Computed values

CuPt-ordered In<sub>2</sub>PAs; DFT-PBEsol; energy of formation -0.21 eV per atom
trigonal CuInO<sub>2</sub> [P3m1]; DFT-PBE; energy of formation -0.83 eV per atom